Computed values

[HSE06 on r2SCAN geometries] non-crystalline InGaZnO₄ formed by cooling at 3 kelvin per picosecond, O atom (bonded to 2 In and 1 Zn; 3.20 Å from the defect) at interstitial H (charge +1; as a hydroxyl; nearest metals Ga at 2.3 Å, Ga at 2.6 Å, In at 2.8 Å, Zn at 2.9 Å and In at 3.0 Å) (remark: such values missed their lab check; a learned potential made the glass; includes a lasting rearrangement of the glass): quadrupole coupling C_Q of ¹⁷O = 5.43 MHz
[r2SCAN+rVV10] MgF2(110), reaction Mg* + F* + H2O(g) → Mg(OH)* + HF(g) at a top Mg atom (originally bonded to 5 F), 1.58 nm² cell (remark: not checked against measurements): reaction energy of the ligand's uptake = 0.58 eV
[harmonic transition-state theory on r2SCAN+rVV10//rev-vdW-DF2] RhCl(CO)₂* → Rh(CO)₂* + Cl* step on a RhSi(011) surface (MnP type, b < a < c) terminated by Si and precovered with 12.6 Si atoms per nm², simulation cell of 1.58 nm² in the surface plane (remark: the same calculation in rev-vdW-DF2 missed its lab check on clean surfaces' barriers; the surface itself rearranges; an adsorbed state may be short-lived; it may split as it lands; the saddle has no imaginary mode on a rigid slab; the search may have missed a lower arrangement of the layer; the saddle is mainly another motion than the bond's breaking; may be too fast, as any rise to the separated fragments isn't counted): log10 of the forward rate constant in s⁻¹ (200 °C) = 7.9, log10 of the forward rate constant in s⁻¹ (300 °C) = 8.7, log10 of the forward rate constant in s⁻¹ (400 °C) = 9.3
[RPBE] a single Fe adatom on W(110) (remark: the same calculation in r2SCAN+rVV10 missed its lab check on metal adatoms): adsorption energy from the free atom (negative if bound) = -4.092 eV
[PBEsol on HSE06 geometries] 4H-silicon carbide, defect pair of P substituting for Si and vanadium substituting for Si, 4H polytype, charge 0, spin 1, on the quasi-cubic site of Si and the quasi-cubic site of Si, about C1 symmetry, nucleus: Si with 4 C at 1.83 to 1.93 Å, 3.08 Å from the atom with the most spin (remark: the isotropic part lacks core polarization): isotropic ²⁹Si hyperfine coupling a = -24.6 MHz, axial ²⁹Si hyperfine coupling b (A∥ = a + 2b) = -0.67 MHz
[HSE06] ordered In₀.₂₅Al₀.₇₅As (space group P-43m), P substituting for In, ordered phase of the alloy: zero phonon line (hole capture at charge 0) = 1.24 eV, relaxation energy (hole capture at charge 0) = 0.17 eV, mean phonon energy (hole capture at charge 0) = 33 meV, lower bound on the Huang Rhys factor (hole capture at charge 0) = 5.3, classical barrier to nonradiative capture (hole capture at charge 0) = 1.65 eV, emission peak if radiative (hole capture at charge 0) = 1.07 eV
[HSE06 on r2SCAN geometries] a-In–Ga–Zn–O with cation ratio In:Ga:Zn = 1:4:1, Ga atom (bonded to 5 O; 2.55 Å from the defect) at interstitial H (charge +1; as a hydroxyl; nearest metals Ga at 2.3 Å, Zn at 2.3 Å, Ga at 2.4 Å, Ga at 2.5 Å and In at 2.8 Å) (remark: such values missed their lab check; a learned potential made the glass): quadrupole coupling C_Q of ⁷¹Ga = 12.4 MHz
[TASK] near-interface oxygen interstitial in Al₂O₃/4H-SiC(0001), 0.4 Å into the amorphous Al2O3 from interface 2, the C face, (000-1), of 4H-SiC against Al2O3, bonded to 1 C + 2 Si at charge +2, bonded to 1 Al + 1 C at charge -2 (remark: one site in one model; one charge is only metastable; the same calculation in HSE06 missed its lab check): transition level above valence band of 4H-SiC (+1/0) = -0.55 eV
[r2SCAN with a full core hole] In-Ga-O in the amorphous phase (In:Ga at. ratio 3:1), O atom (neighbours In at 2.12 Å (which has 5 O), In at 2.21 Å (5 O), In at 2.21 Å (6 O), In at 2.23 Å (6 O); 2.67 Å from the defect) at an O vacancy (charge 0; the missing O was bonded to 4 In; nearest metals In at 1.8 Å, In at 2.0 Å, In at 2.4 Å, In at 2.6 Å and In at 3.3 Å) (remark: such values missed their lab check; a learned potential made the glass; it may ionize in a larger cell): shift of the onset of the O K-edge absorption (relative to the same atom without the defect) = -0.34 eV, shift of the centroid of the O K-edge absorption (relative to the same atom without the defect) = 0.01 eV
[G₀W₀@r2SCAN + r2SCAN+rVV10 relaxation energies] ordered Mg₀.₅Zn₀.₅Se (space group P-4m2), Pb substituting for Mg, ordered phase of the alloy (remark: spin-orbit coupling matters here, and is left out; the host's gap may be too narrow; not converged with the cell's size; not checked against measurements): transition level above valence band (+2/+1) = 0.86 eV, transition level above valence band (+1/0) = 1.47 eV
[collision-limit rate theory on CCSD(T)//ωB97X-D3(BJ)] gas-phase ligand exchange WOF₄ + CH₃C(O)OH → WO(CH₃C(O)O)F₃ + HF (remark: the same calculation in ωB97M-V missed its lab check on rates; no saddle was found, and the real rate may be far lower; a second search found a slower path, over a saddle): log10 of an upper bound on the rate constant in cm³ molecule⁻¹ s⁻¹ (100 °C, high-pressure limit) = -9.8, log10 of an upper bound on the rate constant in cm³ molecule⁻¹ s⁻¹ (200 °C, high-pressure limit) = -9.9, log10 of an upper bound on the rate constant in cm³ molecule⁻¹ s⁻¹ (300 °C, high-pressure limit) = -9.9, log10 of an upper bound on the rate constant in cm³ molecule⁻¹ s⁻¹ (400 °C, high-pressure limit) = -10.0
[r2SCAN molecular dynamics] OH-bearing amorphous SiO₂ in reconstructed form, with HF added at 5.5 per nm², recoil ejection of SiF3 from the surface, recoil: 23.74 eV to whole SiF₃, direction: outward normal, Si-O bonds to surface: 2, depth of group's Si below highest atom: 1.77 Å, cell: 1.45 nm², temperature: 0 K, one trajectory (remark: a learned potential made the glass): magnetic moment within the SiF3's atomic spheres (at 7.34 fs) = 0.00 μB, magnetic moment within the SiF3's atomic spheres (at 14.55 fs) = 0.00 μB, magnetic moment within the SiF3's atomic spheres (at 22.77 fs) = 0.00 μB, magnetic moment within the SiF3's atomic spheres (at 32.82 fs) = 0.00 μB, magnetic moment within the SiF3's atomic spheres (at 42.44 fs) = 0.00 μB, magnetic moment within the SiF3's atomic spheres (at 55.77 fs) = 0.00 μB